amorphous SiO2 with 4.1 OH per nm², C atom (in C3H8ClOSi; bonded to 3 H and C) of the adsorbed product of the step O-Si(nPr)Cl2* + H2O → O-Si(nPr)Cl(OH)* + HCl (earlier: Si(nPr)Cl3 binds at O-H and loses Cl as HCl), coverage 0.69 per nm²; r²SCAN+rVV10 (remark: one small patch, and a learned potential made the glass; the surface is metastable, as it has a lower form; the product may have lower forms); d_C-H 1.09 Å; length of the C–C bond 1.52 Å; perpendicular height above the outermost heavy atom of the adsorbate-free substrate 2.5 Å